Simulation summary

At the r2SCAN+U+rVV10 level, CoO7SeW (space group Pbcm) shows a net magnetic moment of 0.00 μB/atom. According to HSE06, BaFe3MnO7 (space group C2) has a net magnetic moment of 0.00 μB/atom.